Q: What does r2SCAN+rVV10 give for ZB GaN containing 4.17% strontium and 4.17% tin (cation basis) (0 GPa, Ga44Sr2Sn2N48 quasirandom supercell, single configuration)?
A: The volume per cation site is 23.55 Å³.

Task: estimate the r2SCAN+rVV10 result for the polar Pca2₁ phase of Hf0.5Zr0.5O2 with 3.12 cat.% Ba and 3.12 cat.% W (unstressed, one Hf15Zr15BaWO64 SQS, +P to −P along the lowest unconstrained path located, 32 f.u. switched).
Answer: volume per cation site (at the transition state) 33.99 Å³ and calculated band gap (at the transition state) 3.25 eV

Q: What does r2SCAN+rVV10 give for polar orthorhombic (Pca21) Hf0.5Zr0.5O2 with Se on 6.25% of the anion sites (stress-free, one quasi-random Hf16Zr16O60Se4 cell, lowest unconstrained path found for polarization reversal in 32 formula units)?
A: The volume per cation site (at the transition state) is 35.25 Å³ and the calculated band gap (at the transition state) is 2.25 eV.

Q: What does r2SCAN+rVV10 give for monoclinic Hf0.5Zr0.5O2 (P21/c) alloyed with Ti at 12.5% of the metal sites (epitaxial constraint: polar phase (111), biaxial strain +2%, orientation of lowest energy for this phase, 1 SQS, Hf14Zr14Ti4O64)?
A: The volume per cation site is 32.93 Å³ and the mean in-plane stress (positive if tensile) is -2.0 GPa.

Task: estimate the r2SCAN+rVV10 result for oxygen-deficient ferroelectric o-phase HfO2 (Pca2_1), uncompensated, O-site vacancy fraction 3.12% ((111) film at +2% biaxial strain, Hf32O62 cell, lowest unconstrained path found for polarization reversal in 32 formula units) (remark: the saddle is unconfirmed).
Answer: volume per cation site (at the transition state) 33.36 Å³ and calculated band gap (at the transition state) 1.64 eV

Task: estimate the r2SCAN+rVV10 result for BeO in the flat-layer P6_3/mmc-type hexagonal structure (planarity imposed), 50% of cation sites occupied by Mg (0 GPa, Be24Mg24O48 quasirandom supercell, single configuration).
Answer: volume per cation site 18.34 Å³ and c/a ratio 1.426

Task: estimate the r2SCAN+rVV10 result for non-polar orthorhombic (Pbcn) HfO2 with S on 6.25% of the anion sites (stress-free, Hf32O60S4 cell).
Answer: volume per cation site 37.39 Å³

Q: What does r2SCAN+rVV10 give for the polar orthorhombic Pca21 phase of ZrO2 with selenium on 6.25% of the anion sites (lowest unconstrained ferroelectric switching pathway identified for 32 f.u., Zr32O60Se4 supercell, zero external stress)?
A: The volume per cation site (at the transition state) is 35.51 Å³ and the calculated band gap (at the transition state) is 2.50 eV.

Task: estimate the r2SCAN+rVV10 result for wurtzite AlN with Zn on 16.7% of the cation sites and Ge on 16.7% of the cation sites (stress-free, one quasi-random Al32Zn8Ge8N48 cell, lowest unconstrained path found for polarization reversal in 48 formula units).
Answer: volume per cation site (at the transition state) 21.89 Å³, c/a ratio (at the transition state) 1.637 and calculated band gap (at the transition state) 2.16 eV

Task: estimate the r2SCAN+rVV10 result for layered hexagonal AlN alloyed with Mg and Hf (8.33% and 8.33% of the cation sublattice, respectively), flat layers imposed (Al40Mg4Hf4N48 SQS supercell, one configuration, coherent with wurtzite (0001) at -2% biaxial strain).
Answer: volume per cation site 19.22 Å³, c/a ratio 1.479 and mean in-plane stress (positive if tensile) -43.6 GPa

Q: What does r2SCAN+rVV10 give for polar orthorhombic (Pca21) HfO2 with Sc on 6.25% of the cation sites and compensating vacancies on 1.56% of the O sites ((111) film at +1% biaxial strain, one quasi-random Hf30Sc2O63 cell, uniform polarization reversal with the polar and spacer layers swapping roles) (remark: another path to the same state is lower)?
A: The volume per cation site (at the transition state) is 34.85 Å³ and the calculated band gap (at the transition state) is 4.22 eV.

Task: estimate the r2SCAN+rVV10 result for antipolar Pbca-HfO2 with 6.25% of the host cations replaced by sodium and 4.69% of the oxygen sites left vacant to compensate (0 GPa, Hf30Na2O61 quasirandom supercell, single configuration).
Answer: volume per cation site 33.13 Å³

Q: What does r2SCAN+rVV10 give for ZB AlN containing 4.17% gallium and 4.17% gadolinium (cation basis) (0 GPa, Al44Ga2Gd2N48 quasirandom supercell, single configuration)?
A: The volume per cation site is 21.44 Å³.

Task: estimate the r2SCAN+rVV10 result for the polar Pca2₁ phase of ZrO2 with 6.25 cat.% Ge and 6.25 cat.% Ti (at zero stress, one Zr28Ge2Ti2O64 SQS realization, spatially uniform switching, roles of polar and spacer layers exchanged) (remark: the polar phase is strongly distorted).
Answer: volume per cation site (at the transition state) 33.73 Å³ and calculated band gap (at the transition state) 3.55 eV

Task: estimate the r2SCAN+rVV10 result for antipolar Pbca-HfO2 with 12.5% of the host cations replaced by yttrium and 3.12% of the oxygen sites left vacant to compensate (epitaxial constraint: polar phase (001), biaxial strain -2%, orientation of lowest energy for this phase, 1 SQS, Hf28Y4O62).
Answer: volume per cation site 33.55 Å³ and mean in-plane stress (positive if tensile) -1.9 GPa

Q: What does r2SCAN+rVV10 give for the polar Pca2₁ phase of Hf0.5Zr0.5O2 with 6.25 cat.% Ge and 6.25 cat.% Ti (at zero stress, one Hf14Zr14Ge2Ti2O64 SQS realization, spatially uniform switching, roles of polar and spacer layers exchanged) (remark: another path to the same state is lower)?
A: The volume per cation site (at the transition state) is 34.72 Å³ and the calculated band gap (at the transition state) is 3.80 eV.

Q: What does r2SCAN+rVV10 give for zinc blende Al0.75Sc0.25N with P on 2.08% of the anion sites (stress-free, one quasi-random Al36Sc12PN47 cell)?
A: The volume per cation site is 22.95 Å³.

Q: What does r2SCAN+rVV10 give for ZrO2:Nd (Pca2₁, 6.25% cation-site substitution, 1.56% of O sites vacant for charge balance) ((111) film, in-plane biaxial strain -2%, a single quasi-random Zr30Nd2O63 configuration, best (lowest) unconstrained path found for reversing P in 32 f.u.) (remark: 4f levels left out)?
A: The volume per cation site (at the transition state) is 33.95 Å³ and the calculated band gap (at the transition state) is 3.89 eV.

Q: What does r2SCAN+rVV10 give for polar orthorhombic (Pca21) HfO2 with Sr on 6.25% of the cation sites and compensating vacancies on 3.12% of the O sites ((001) film at -2% biaxial strain, one quasi-random Hf30Sr2O62 cell, uniform polarization reversal with oxygen crossing the cation planes, through Pbcm)?
A: The volume per cation site (at the transition state) is 32.60 Å³ and the calculated band gap (at the transition state) is 3.80 eV.

Q: What does r2SCAN+rVV10 give for Zn/Zr co-substituted wurtzite AlN with cation-site fractions of 16.7% Zn and 16.7% Zr ((0001) film, in-plane biaxial strain +2%, a single quasi-random Al32Zn8Zr8N48 configuration, best (lowest) unconstrained path found for reversing P in 48 f.u.)?
A: The volume per cation site (at the transition state) is 23.28 Å³, the c/a ratio (at the transition state) is 1.517 and the calculated band gap (at the transition state) is 2.09 eV.

Q: What does r2SCAN+rVV10 give for As-doped layered hexagonal Al0.67Sc0.33N, held flat, with As on 4.17% of anion sites (0 GPa, Al32Sc16N46As2 quasirandom supercell, single configuration)?
A: The volume per cation site is 22.52 Å³ and the c/a ratio is 1.231.

Q: What does r2SCAN+rVV10 give for wurtzite ZnO with Li on 8.33% of the cation sites and compensating vacancies on 4.17% of the O sites (stress-free, one quasi-random Zn44Li4O46 cell, uniform polarization reversal through the layered hexagonal structure)?
A: The volume per cation site (at the transition state) is 22.44 Å³, the c/a ratio (at the transition state) is 1.325 and the calculated band gap (at the transition state) is 1.20 eV.

Q: What does r2SCAN+rVV10 give for polar orthorhombic (Pca21) ZrO2 with Sc on 12.5% of the cation sites and W on 6.25% of the cation sites (stress-free, one quasi-random Zr26Sc4W2O64 cell)?
A: The volume per cation site is 33.62 Å³ and the mean polar displacement of the anions from their fluorite sites is 0.271 Å.

Q: What does r2SCAN+rVV10 give for HfO2:Mg (Pca2₁, 6.25% cation-site substitution, 3.12% of O sites vacant for charge balance) ((001) film with εxx = εyy = -2% in the film plane, one Hf30Mg2O62 SQS supercell, all polar units switched together via the tetragonal phase) (remark: the tetragonal structure is distorted)?
A: The volume per cation site (at the transition state) is 32.10 Å³ and the calculated band gap (at the transition state) is 4.72 eV.

Task: estimate the r2SCAN+rVV10 result for antipolar Pbca-HfO2 with 6.25% of the host cations replaced by lutetium and 1.56% of the oxygen sites left vacant to compensate (epitaxial constraint: polar phase (001), biaxial strain 0%, orientation of lowest energy for this phase, 1 SQS, Hf30Lu2O63).
Answer: volume per cation site 33.32 Å³ and mean in-plane stress (positive if tensile) 1.7 GPa

Q: What does r2SCAN+rVV10 give for polar orthorhombic Hf0.5Zr0.5O2 (Pca2₁) with N on 3.12% of anion sites, charge-compensated by vacancies on 1.56% of O sites (epitaxial constraint: polar phase (001), biaxial strain -2%, orientation of lowest energy for this phase, 1 SQS, Hf16Zr16O61N2)?
A: The volume per cation site is 33.48 Å³ and the mean in-plane stress (positive if tensile) is -1.4 GPa.

Task: estimate the r2SCAN+rVV10 result for the polar Pca2₁ phase of ZrO2 with 6.25 cat.% Ge and 6.25 cat.% Sn (σ = 0, Zr28Ge2Sn2O64 SQS (one configuration), homogeneous P reversal through P4_2/nmc).
Answer: volume per cation site (at the transition state) 33.96 Å³ and calculated band gap (at the transition state) 4.16 eV

Task: estimate the r2SCAN+rVV10 result for Ca/Si co-substituted wurtzite Al0.75Sc0.25N with cation-site fractions of 4.17% Ca and 4.17% Si (unstressed, one Al32Sc12Si2Ca2N48 SQS, +P to −P along the lowest unconstrained path located, 48 f.u. switched).
Answer: volume per cation site (at the transition state) 23.11 Å³, c/a ratio (at the transition state) 1.546 and calculated band gap (at the transition state) 3.13 eV

Task: estimate the r2SCAN+rVV10 result for antipolar o-Hf0.5Zr0.5O2 (Pbca) with 9.38% of cation sites occupied by Sc and 9.38% by P (0 GPa, Hf13Zr13Sc3P3O64 quasirandom supercell, single configuration).
Answer: volume per cation site 33.09 Å³

Q: What does r2SCAN+rVV10 give for Hf-doped wurtzite AlN with Hf on 6.25% of cation sites and charge-compensating vacancies on 2.08% of cation sites ((0001) film, in-plane biaxial strain +1%, a single quasi-random Al44Hf3N48 configuration, best (lowest) unconstrained path found for reversing P in 48 f.u.)?
A: The volume per cation site (at the transition state) is 21.84 Å³, the c/a ratio (at the transition state) is 1.583 and the calculated band gap (at the transition state) is 3.06 eV.

Task: estimate the r2SCAN+rVV10 result for polar o-ZrO2 with 12.5% of the cations replaced by Ti ((001) film with εxx = εyy = 0% in the film plane, one Zr28Ti4O64 SQS supercell, all polar units switched together via the tetragonal phase).
Answer: volume per cation site (at the transition state) 33.47 Å³ and calculated band gap (at the transition state) 3.48 eV

Task: estimate the r2SCAN+rVV10 result for ZB GaN containing 8.33% lithium and 8.33% phosphorus (cation basis) (0 GPa, Ga40Li4P4N48 quasirandom supercell, single configuration).
Answer: volume per cation site 22.08 Å³